Simulation summary

adsorbate layer of OH on Mo5Si3(110) with Si termination, slab area 1.01 × 10⁻¹⁴ cm² per cell by rev-vdW-DF2 (remark: not checked against measurements) -> average formation energy per adsorbate at a coverage of 13.9 nm⁻², relative to gas-phase H2O and H2 -0.81 eV
C (space group Fd-3m), F on C's site, neutral, 1 unpaired electron by HSE06 (remark: its small supercell probably lowers the symmetry; from a small supercell, whose images affect the defect strongly) -> interatomic distance r(F–C) to the 4th closest C atom 1.99 angstrom, F–C stretching force constant for the 4th nearest C atom 6.6 eV/Å²
H2Se adsorbed on hydroxylated α-Al2O3(0001), with 15.3 bridging OH per nm², coverage 0.73 per nm², intact by r2SCAN+rVV10 -> shortest H···Se hydrogen-bond distance (surface O-H donor) 2.67 angstrom, largest adsorption-induced change in Se-H bond length 0.057 angstrom
gas-phase dissociative ionization e⁻ + SiF(NMe2) → Si(NMe2)⁺ + F + 2 e⁻ by ωB97M-V//ωB97X-D3(BJ) (remark: not checked against measurements) -> thermochemical threshold at 0 K 12.64 eV
non-crystalline InGaZnO4 formed by cooling at 270 kelvin per picosecond, In atom (bonded to 6 O; 2.67 Å from the defect) at interstitial H (charge -1; as a hydroxyl; nearest metals Zn at 2.6 Å, In at 2.7 Å, In at 2.7 Å, In at 2.7 Å and In at 2.9 Å) by r2SCAN (remark: not checked against measurements; a learned potential made the glass; it may ionize in a larger cell; metals trap two of the electrons, and in HSE06 such forms are almost never as stable as charge +1; without the cell's charged background, about 0.2 eV higher per unit of positive charge; with the core hole its sign may differ) -> initial-state chemical shift of the In 1s binding energy from its mean in the defect-free film 0.30 eV, initial-state In 1s core-level shift (CLS) from the same atom's binding energy in the pristine structure 0.58 eV
amorphous Al2O3 layer between (001)-oriented TiN electrodes with an additional 5.2 oxygen atoms per square nanometre, Al atom (bonded to 4 O at 1.75 to 1.92 Å; 2.8 Å from the defect's centre; 3.3 Å into the amorphous Al2O3 from the electrode's outer plane) at an O vacancy (1.9 Å into the amorphous Al2O3 from the electrode's outer plane) in a stack by r2SCAN ΔSCF (remark: atoms' shifts narrowly missed their lab check; one small model of the interface; the stack has a lower, rebuilt form; the shift's zero is unsure by a few tenths of an eV; the frozen core made Al's shifts 12% off in test molecules) -> ΔBE(Al 2p) vs. the defect-free a-Al2O3 average at 3–5.5 Å from the metal 0.46 eV
alpha-GeTe (space group R3m), Cr on Ge's site by r2SCAN+rVV10 -> shortest Cr–Te separation, defect charge +1 2.81 angstrom, displacement of Cr from the lattice site in charge state +1 0.31 angstrom, shortest Cr–Te separation, defect charge 0 2.82 angstrom, displacement of Cr from the lattice site in charge state 0 0.22 angstrom, shortest Cr–Te separation, defect charge -1 2.87 angstrom, displacement of Cr from the lattice site in charge state -1 0.15 angstrom
bare RuAl(110), Ru atom (in C12H13Ru; bonded to 7 C, and to 2 Al and Ru of the surface) of reacted (benzene)(1,3-cyclohexadiene)ruthenium (split into C12H13Ru (on Al and Ru) and H (on Ru)), coverage 1.00 per nm² by RPBE ΔSCF on r2SCAN+rVV10 geometries (remark: its lab check passed, but had no case like this; its calibration, in a metal, may not carry over; other products may be lower; less sure for a transition metal in a compound) -> Ru 3d5/2 core-level binding energy relative to EF (calibrated against one experimental peak) 279.84 eV
polar o-HfO2 co-doped on the cation sublattice with Sc (12.5%) and Nb (12.5%), zero stress, single Hf24Sc4Nb4O64 SQS, homogeneous polarization switching via the tetragonal phase by PBEsol (remark: the same calculation in r2SCAN+rVV10 missed its lab check; real films switch at far lower fields) -> intrinsic coercive field from max. dE/dP along the path, forward switching 14.7 MV/cm, backward-switching intrinsic Ec, from the steepest gradient of the energy–polarization path 15.9 MV/cm
gaseous LaCl3(C2H4), name: trichloro(ethylene)lanthanum by ωB97M-V//ωB97X-D3(BJ) -> energy of the relaxed cation relative to the cation at the neutral geometry -1.41 eV, E(anion//anion) − E(anion//neutral) -0.85 eV
the reaction TiCpCl3* + Al(CH3)3* → Al(CH3)3Cl* + TiCpCl2* on Al-terminated Al3Ti(110) by rev-vdW-DF2 (remark: this method puts whole depositions too far uphill) -> reaction energy with each species adsorbed separately -0.61 eV
zinc blende InP, Zr replacing In (Zr_{In}), charge +1, defect conc. 1E20 cm-3, w/o free-carrier scattering by r2SCAN + T-matrix and Boltzmann transport (remark: this method missed its lab check on dopants that give free carriers; the defect's scattering is probably a little low) -> lattice contribution to the thermal conductivity at 200 K 42.5 W/(m K), lattice contribution to the thermal conductivity at 400 K 24.0 W/(m K), lattice contribution to the thermal conductivity at 600 K 16.4 W/(m K)